Formula & Symmetry & Theory & Remark & Highest zone-center phonon frequency [cm-1] \\
\hline
L12 CrPt3 & Pm-3m & PET-OMat-S (machine-learned potential) & without LO-TO splitting & 198 \\